DFT results

At the RPBE//rev-vdW-DF2 level, Zn(C2H5)2 adsorbed on Mo(110) precovered with 3.6 C2H5 per nm² (1.12 nm² cell) (remark: the same calculation in rev-vdW-DF2 missed its lab check on clean surfaces; the layer rearranges into a higher form than its reference, and a lower one may exist; an adsorbed state may be short-lived) shows a binding energy to the surface (negative if bound) of 0.56 eV. At the rev-vdW-DF2//r2SCAN+rVV10 level, AlMe3 adsorbed on bare Si(111), with adatoms and rest atoms (2×2) (coverage 0.65 per nm², intact) (remark: the same calculation in r2SCAN+rVV10 missed its lab check; counts from the monomer, though the vapour can be largely dimers; at best metastable, as a reacted form is lower in r2SCAN+rVV10) shows a ΔE_ads (negative means binding) of -1.06 eV. According to rev-vdW-DF2, HI* on NiSi(010) (Ni/Si termination, cell with b < a < c) (remark: this method missed its lab check) has a binding energy to the surface (negative if bound) of -0.43 eV. According to vdW-DF2, Hf(OEt)4 adsorbed on bare W(110) (undissociated, 0.67 molecules/nm²) (remark: the same calculation in r2SCAN+rVV10 missed its lab check; counts from the monomer, though the vapour can be largely dimers) has a ΔE_ads (negative means binding) of -2.43 eV. At the r2SCAN+rVV10//rev-vdW-DF2 level, O3 adsorbed on Ir(111) precovered with 5.8 O per nm² (1.03 nm² cell) (remark: the same calculation in rev-vdW-DF2 missed its lab check on clean surfaces; an adsorbed state may be short-lived; it may split as it lands) shows a binding energy to the surface (negative if bound) of -2.88 eV and an adsorption energy relative to that on the clean surface (positive = destabilized) of 0.19 eV. At the r2SCAN+rVV10//rev-vdW-DF2 level, CH₃CH₂CH₂CH₃* on Si-terminated Mo₃Si(110) (remark: the same calculation in rev-vdW-DF2 missed its lab check) shows a binding energy to the surface (negative if bound) of -0.44 eV and a ΔE_form (ref. CH₄(g) and H₂(g)) of 1.78 eV. According to ωB97M-V//r2SCAN+rVV10, RuO₄ precursor or gas species adsorbed on hydroxylated anatase TiO₂(001), terminal OH site density 4.7/nm² (undissociated, 0.78 molecules/nm²) (remark: not checked against measurements; the real surface's reconstruction is left out) has a ΔE_ads (negative means binding) of -0.50 eV. At the rev-vdW-DF2 level, acetone adsorbed on bare CoSi2(111), ending in a Si-Co-Si trilayer (undissociated, 0.91 molecules/nm²) (remark: not checked against measurements; a bond of the surface opens) shows a ΔE_ads (negative means binding) of -0.94 eV. According to RPBE-D3//r2SCAN+rVV10, B₂H₆ adsorbate on a fluorinated m-ZrO₂(1̄11) slab, 18.0 F atoms/nm² (undissociated, 0.75 molecules/nm²) (remark: not checked against measurements; the surface is metastable, as it has a lower form) has a ΔE_ads (negative means binding) of -0.23 eV. At the RPBE//rev-vdW-DF2 level, MoOCl₂ on Si-terminated tetragonal MoSi₂(112) (remark: the same calculation in rev-vdW-DF2 missed its lab check; some starts fell apart, so it may be short-lived) shows a binding energy to the surface (negative if bound) of -2.58 eV and an energy of formation from Mo(s), HCl(g), H₂O(g) and H₂(g) of -2.01 eV. At the RPBE//rev-vdW-DF2 level, SiH3Cl adsorbed on Si-terminated MnP-type RhSi(011) (axes b < a < c) (remark: the same calculation in rev-vdW-DF2 missed its lab check; some starts fell apart, so it may be short-lived) shows a binding energy to the surface (negative if bound) of 0.08 eV and an E_form (ref. SiH₄(g), HCl(g), H₂(g)) of -0.60 eV. At the HSE06-D3//r2SCAN+rVV10 level, NF₃(ads) on bare monoclinic-phase HfO₂(1̄11) (undissociated, 0.76 molecules/nm²) (remark: not checked against measurements; at best metastable, as a reacted form is lower in r2SCAN+rVV10) shows a ΔE_ads (negative means binding) of -0.41 eV.